| Crystal | Symmetry | Case | Functional | Remark | Result |
|---|---|---|---|---|---|
| Nb monomer on bare TaC(100) | - | unreacted with the surface | r2SCAN+rVV10 | this method missed its lab check | adatom binding energy E$_b$, free-atom reference (positive = bound) 4.33 eV |
| diamond(100)-(2×1):H (one H on each dimer atom) with 1.0 HCl/nm² adsorbed | - | removal of one surface atom as CH2(g), 1.01 nm² cell | RPBE//r2SCAN+rVV10 | not checked against measurements; a rebuilt layer, which a real surface needn't reach; an upper bound | energy of removal at the most favourable site found, using surface ligands where any are needed 5.05 eV |
| Mo | Im-3m, no. 229 | interstitial carbon atom paired with a substitutional chlorine atom on the molybdenum site, 108-site supercell, 2.39 Å apart, sharing no host neighbours, C beside 5 Mo | r2SCAN meta-GGA | - | change in relaxation volume upon pair formation -2.0 Å³; maximum host-atom displacement 0.29 Å; net Bader charge of carbon -1.30 e; nearest C–Mo separation 2.03 Å; net Bader charge of chlorine -0.78 e; nearest Cl–Mo separation 2.36 Å |
| amorphous In-Ga-Zn-O (In:Ga:Zn = 4:1:1) | - | In atom (bonded to 5 O and 1 H; to 5 O without the defect; 2.29 Å from the defect) at an O vacancy holding one H (charge -1; as H on metal; the missing O was bonded to 3 In; nearest metals In at 2.0 Å, In at 2.1 Å, In at 2.3 Å, In at 3.1 Å and In at 3.3 Å) | r2SCAN meta-GGA | not checked against measurements; a learned potential made the glass; metals trap two of the electrons, and in HSE06 such forms are almost never as stable as charge +1; includes a lasting rearrangement of the glass; without the cell's charged background, about 0.2 eV higher per unit of positive charge; with the core hole its sign may differ | In 1s binding energy shift in the initial-state approximation, relative to the In mean in the pristine film -0.17 eV; initial-state In 1s core-level binding energy shift relative to the same atom in the defect-free structure -0.03 eV |
| wurtzite GaN | P63mc | B on Ga's site next to a vacancy of Ga, in its lowest form at each charge | HSE06 hybrid DFT | the spin is unsure; not checked against measurements | lowest eigenvalue of the elastic dipole tensor in charge state 0 (positive for lattice expansion) -14.5 eV; middle principal value of the elastic dipole tensor P$_{ij}$ at q = 0 (positive = expands the crystal) -14.1 eV; maximum eigenvalue of the elastic dipole tensor P$_{ij}$ for q = 0 (positive = expansive) -7.8 eV |
| Cd1 Te1 | F-43m, no. 216 | (100) cleavage, cut between atomic planes 1.64 Å apart, with Te outermost on one side and Cd on the other | r2SCAN meta-GGA | - | tensile stress across the cleavage plane when rigidly opened by 1.05 Å 12.3 GPa; tensile stress across the cleavage plane when rigidly opened by 1.4 Å 11.2 GPa; tensile stress across the cleavage plane when rigidly opened by 1.9 Å 6.57 GPa; tensile stress across the cleavage plane when rigidly opened by 2.6 Å 2.44 GPa; tensile stress across the cleavage plane when rigidly opened by 3.6 Å 0.59 GPa |
| gas-phase dissociative ionization e⁻ + RuH(hfac)(CO)2 → RuH(CO)2⁺ + hfac + 2 e⁻ | - | hfac: hexafluoroacetylacetonato | B2GP-PLYP-D3(BJ)//ωB97X-D3(BJ) | not checked against measurements | thermodynamic threshold (T = 0 K) 12.57 eV |
| reaction Co(iPr-amd)2* → Co(iPr-amd)* + iPr-amd* on Si-terminated CoSi2(111) precovered with 0.7 iPr-amd per nm² | - | 1.49 nm² cell, iPr-amd: N,N'-diisopropylacetamidinate | harmonic transition-state theory on r2SCAN+rVV10//rev-vdW-DF2 | the same calculation in rev-vdW-DF2 missed its lab check on clean surfaces' barriers; a lower path may have been missed; only an estimate, as no saddle converged; may be too fast, as any rise to the separated fragments isn't counted; may be bound too weakly, as this method favours another spin | decadic logarithm of the forward rate coefficient in s⁻¹ at 200 °C -3.4; decadic logarithm of the forward rate coefficient in s⁻¹ at 300 °C -0.3; decadic logarithm of the forward rate coefficient in s⁻¹ at 400 °C 1.8; log10 γ (reaction probability per gas-phase collision with the surface, no blocking by the layer, 300 °C) -11.3 |
| (101) surface of α-cristobalite SiO$_2$ with 4.9 Q³ silanols/nm² | - | band of the Si-O stretch of OH bonded to Si (mixed with the motion of the slab's own bonds; one mode per cell) at the reacting site after the step O-HfCl3* + H2Se → O-HfCl2(SeH)* + HCl (earlier: HfCl4 binds at O-H and loses Cl as HCl), 1.6 nm² cell | DFT (PBEsol) | the product may have lower forms | d$_{avg}$ of the bonds involved in the stretching mode 1.625 Å |
| amorphous indium-gallium oxide (1:5 In:Ga) | - | Ga atom (bonded to 5 O; 3.84 Å from the defect) at an O vacancy (charge +2; the missing O was bonded to 3 Ga; nearest metals Ga at 1.6 Å, Ga at 2.0 Å, Ga at 2.1 Å, In at 2.9 Å and Ga at 3.6 Å) | LAK on r2SCAN geometries | such values missed their lab check; a learned potential made the glass | gallium-71 quadrupolar coupling C_Q 13.5 MHz |
| the gas-phase protolysis Cu(hfac)(cod) + HI → Cu(cod)I + Hhfac | - | Hhfac: hexafluoroacetylacetone (enol), cod: 1,5-cyclooctadiene, hfac: hexafluoroacetylacetonate | transition-state theory with Eckart tunneling on PBE0-D3(BJ)//ωB97X-D3(BJ) | the same calculation in ωB97M-V missed its lab check on rates | base-10 logarithm of the limiting high-pressure rate constant k$_∞$ in cm³ molecule⁻¹ s⁻¹ at 100 °C -14.8; base-10 logarithm of the limiting high-pressure rate constant k$_∞$ in cm³ molecule⁻¹ s⁻¹ at 200 °C -14.6; base-10 logarithm of the limiting high-pressure rate constant k$_∞$ in cm³ molecule⁻¹ s⁻¹ at 300 °C -14.4; base-10 logarithm of the limiting high-pressure rate constant k$_∞$ in cm³ molecule⁻¹ s⁻¹ at 400 °C -14.3 |
| hydroxylated hexagonal La2O3(0001), with 10.0 OH per nm² | - | surface O atom (bonded to 2 La, and to Hf of the adsorbate; 0.2 Å below the adsorbate-free surface's top heavy atom) beside the adsorbed product of the step O-H* + Hf(NEtMe)4 → O-Hf(NEtMe)3* + HNEtMe, coverage 0.83 per nm² | r2SCAN ΔSCF on r2SCAN+rVV10 geometries | its lab check passed, but had no case like this; one of several forms of this termination; the surface is metastable, as it has a lower form; the substrate's O line converged slowly; the product may have lower forms; a little less sure, as it converged slowly | binding energy offset of the oxygen 1s photoemission peak from the substrate's own peak 0.64 eV; core-hole screening contribution to the O 1s BE shift relative to the substrate signal 0.28 eV |
| amorphous In-Ga-Zn-O (In:Ga:Zn = 3:1:1) | - | O atom (bonded to 3 In; 3.59 Å from the defect) at an O vacancy holding one H (charge +1; as H on metal; the missing O was bonded to 2 In, 1 Ga and 1 Zn; nearest metals Ga at 1.8 Å, Zn at 2.3 Å, In at 2.6 Å, In at 2.9 Å and In at 3.1 Å) | LAK on r2SCAN geometries | such values missed their lab check; a learned potential made the glass | ¹⁷O quadrupolar coupling constant C_Q 3.88 MHz |
| amorphous In-Ga-Zn-O (In:Ga:Zn = 1:3:6) | - | Zn atom (bonded to 4 O; 2.86 Å from the defect) at an O vacancy (charge 0; the missing O was bonded to 4 Zn; nearest metals Zn at 1.6 Å, Zn at 1.8 Å, Zn at 1.8 Å, Zn at 2.9 Å and Zn at 3.1 Å) | LAK on r2SCAN geometries | such values missed their lab check; a learned potential made the glass | zinc-67 quadrupolar coupling C_Q 30.5 MHz |
| clean Ir(111) surface | - | band of the Ru-O stretch of O bonded to Ru (one mode per cell) at the reacting site after the step RuO4 → RuO3* + O*, 1.0 nm² cell | r2SCAN+rVV10 | not checked against measurements; the product may have lower forms | infrared band strength per cell for out-of-plane polarisation 77 km/mol |
| vitreous AlN | - | reaction Al-N + CH3OH → Al-OCH3 + H-N of one molecule with one Al-N bond, at one 1.86 Å bond picked for a low transition state, with the attacked Al bonded to 4 N, and the leaving N to 4 Al at angles of 86°, 107° and 162° to the bond | PBE0-D3(BJ) on r2SCAN+rVV10 geometries | a learned potential made the glass | calculated electronic gap of the cell at k = 0 before the gas molecule enters 4.21 eV |
| loss of one H atom from adsorbed AlH$_2$ to the surface, forming AlH* and H*, on Al-terminated Ni$_2$Al$_3$(10-11) | - | - | harmonic transition-state theory on optB88-vdW//rev-vdW-DF2 | the same calculation in rev-vdW-DF2 missed its lab check on barriers | decadic logarithm of the forward rate coefficient in s⁻¹ at 200 °C 11.5; decadic logarithm of the forward rate coefficient in s⁻¹ at 300 °C 11.8; decadic logarithm of the forward rate coefficient in s⁻¹ at 400 °C 12.1; log10 k$_b$ (s⁻¹ per site, unit coverages) at 300 °C 9.3 |
| amorphous In-Ga-Zn oxide (In:Ga:Zn = 1:4:1) | - | O atom (bonded to 3 Ga at 1.86 to 1.96 Å), defect-free, quenched sample 7 | LAK on r2SCAN geometries | such values missed their lab check; a learned potential made the glass | ¹⁷O quadrupolar coupling constant C_Q 6.24 MHz |
| O vacancy near the interface of amorphous HfO$_2$ on monolayer WSe$_2$ | - | 6.3 Å into the amorphous HfO2 from interface 1, total charge 0, reaction: among the atoms of the O vacancy + H2, a step that breaks Hf-O, Hf-O, Hf-O and Hf-H and forms Hf-H and Hf-O | HSE06+D3(BJ) | one path at one site in one model; a more direct path may be much lower; not checked against measurements | energy at the top of the minimum-energy path relative to the unreacted neutral site and isolated H$_2$ -1.10 eV |
| Ir_i in amorphous CaMgSi$_2$O$_6$ | - | charge -1, mean over cells' lowest sites | r2SCAN meta-GGA | a learned potential made the glass | Ir Bader charge -0.81 e; net spin moment 0.0 Bohr magnetons |
| vitreous GeSe | - | reaction Ge-Ge + CH3OH → Ge-OCH3 + H-Ge of one molecule with one Ge-Ge bond, at one 2.6 Å bond picked as typical, with the attacked Ge bonded to 3 Se and 1 Ge, and the leaving Ge to 2 Se and 1 Ge at angles of 94° and 103° to the bond | r2SCAN+rVV10 | not checked against measurements; a learned potential made the glass | energy of the unreacted molecule adjacent to the bond vs. the isolated molecule and guest-free glass 0.14 eV |
| reaction Ru(EtCp)2* → Ru(cyclo[C(CH2CH2)CHCHCHCH])(EtCp)* + H* on Ru(10-11) | - | - | harmonic transition-state theory on r2SCAN+rVV10//rev-vdW-DF2 | the same calculation in rev-vdW-DF2 missed its lab check on barriers; an adsorbate's ring lies on the surface, and has nearly left its metal | log10 k$_b$ (s⁻¹ per site, unit coverages) at 300 °C -17.9 |
| NiSi | Pnma | randomly placed Mo atoms on Ni sites, 6.2 per 100 lattice sites, or 12% of the Ni sites | DFT (PBEsol) | a cell changed shape, which a film might not allow | typical nearest-neighbor distance d(Mo–Mo) 3.45 Å; typical separation of Mo from its nearest Ni neighbour 2.70 Å; typical separation of Mo from its nearest Si neighbour 2.40 Å; typical nearest-neighbor distance d(Ni–Ni) 2.65 Å; typical separation of Ni from its nearest Si neighbour 2.28 Å; typical nearest-neighbor distance d(Si–Si) 2.59 Å |
| amorphous In-Zn oxide (In:Zn = 1:5) | - | metal with a share of the trapped electrons at an O vacancy holding one H (charge -1; with two electrons trapped on metals) | r2SCAN meta-GGA | such values missed their lab check; a learned potential made the glass; most sites may ionize in a larger cell; some sites include a lasting rearrangement of the glass; most sites are probably less stable than at charge +1 | absolute ⁶⁷Zn C_Q (mean of 22 sites where that metal is Zn) 23.4 MHz; minimum absolute nuclear quadrupole coupling constant C_Q of zinc-67 among 22 sites where that atom is zinc 10.5 MHz; upper end of the range of ⁶⁷Zn C_Q magnitudes across 22 sites occupied by zinc 44.4 MHz; standard deviation (1σ) of the magnitude of the ⁶⁷Zn quadrupolar coupling constant C_Q over 22 Zn sites 10.9 MHz; size of the quadrupole coupling C_Q of ⁶⁷Zn, mean over the 4 sites where it's bonded to 2 O 40.2 MHz; site-averaged ⁶⁷Zn quadrupolar coupling magnitude abs(C_Q) over 4 sites bonded to 2 O and 1 H 26.7 MHz |